formula	system	method	distance between the cobalt and silicon atoms [Å]	distance between the cobalt and carbon atoms [Å]
gaseous Co(SiCl3)(CO)⁺	doublet, rearranged, cation of: carbonyl(trichlorosilyl)cobalt	ωB97X-D3(BJ)	2.187	1.836